{"formula": "cassiterite (SnO2)", "case": "substitutional P impurity at the O site, total magnetization (μB): 0 for q = +7, 1 for q = +6, metastable minimum for q = +6", "xc": "HSE06 hybrid DFT", "remark": "it has rearranged away from the named sites; one charge is never the lowest (negative U); an unsure charge correction", "E(7+/6+) - E_VBM [eV]": 1.37, "E_CBM - E(7+/6+) [eV]": 1.49}
{"formula": "Si3H8* → SiH3SiHSiH3* + H* on the Ni-terminated δ-Ni2Si(100) surface (b < a < c setting) with 13.4 Si/nm² preadsorbed", "case": "1.05 nm² surface supercell", "xc": "optB88-vdW//rev-vdW-DF2", "remark": "the same calculation in rev-vdW-DF2 missed its lab check on clean surfaces' barriers", "barrier height from the adsorbed reactant to the transition state [eV]": 0.58, "TS energy vs. gas-phase reactant [eV]": -0.14}
{"formula": "RuAl", "sg": "Pm-3m", "case": "randomly placed Al vacancies, 11.8 per 100 lattice sites, or 24% of the Al sites, begun with parallel moments", "xc": "DFT (PBEsol)", "remark": "relaxed without spin", "electronic density of states at the Fermi energy, N(EF) [states/(eV atom)]": 0.87}
{"formula": "α-BeO", "case": "substitutional Fe impurity at the Be site", "xc": "HSE06 hybrid DFT", "remark": "less sure for a partly filled d or f shell; a charge may not be stable; the host's gap may be too narrow; this method missed its lab check", "E(2-/3-) - E_VBM [eV]": 9.36, "E_CBM - E(2-/3-) [eV]": 0.21}
{"formula": "reaction Ir(C2H4)2(Cp)* + O* → Ir(cyclo[CCHCHCHCH])(C2H4)2* + OH* on Ir(211)", "xc": "r2SCAN+rVV10//rev-vdW-DF2", "remark": "this method puts whole depositions too far uphill; an adsorbate's ring lies on the surface, and has nearly left its metal", "ΔE of reaction with adsorbates at infinite separation [eV]": -0.53}
{"formula": "CuAu-I ordered InGaAs2", "sg": "P-4m2", "case": "S on As's site next to interstitial H, In and Ga in alternate (001) planes (the real alloy is mostly random), charge 0", "xc": "r2SCAN meta-GGA", "remark": "such values missed their lab check; one k-point can split like atoms by about 0.3 eV", "initial-state As 3d core-level shift (CLS) in binding energy vs. pristine bulk, mean over 2 atoms 2.5 Å from the defect centre [eV]": -0.15, "initial-state As 3d core-level binding energy shift relative to the pristine crystal for an atom 2.8 Å from the defect center [eV]": -0.13, "initial-state As 3d core-level binding energy shift relative to the pristine crystal for an atom 4.7 Å from the defect center [eV]": 0.05, "initial-state As 3d core-level shift (CLS) in binding energy vs. pristine bulk, mean over 2 atoms 4.9 Å from the defect centre [eV]": -0.08, "initial-state As 3d core-level binding energy shift relative to the pristine crystal for an atom 5.0 Å from the defect center [eV]": -0.11}
{"formula": "[Ru(NH3)4(H2O)2]⁴⁺ ion in water", "case": "oct., spin mult. 3", "xc": "B3LYP-D4/C-PCM with no outer waters", "O–H bond length for the most positively charged H [angstrom]": 0.977, "vibrational zero-point energy [kJ/mol]": 550.1, "Ru coordination number": 6}
{"formula": "CH2CCHC adsorbed on the Rh (100) facet", "xc": "rev-vdW-DF2", "minimum bond length from adsorbed-species carbon to surface rhodium [angstrom]": 2.00, "minimum bond length from adsorbed-species hydrogen to surface rhodium [angstrom]": 2.02, "longest C–C bond in the adsorbed species [angstrom]": 1.45, "d_max(C-H) within the adsorbate [angstrom]": 1.14}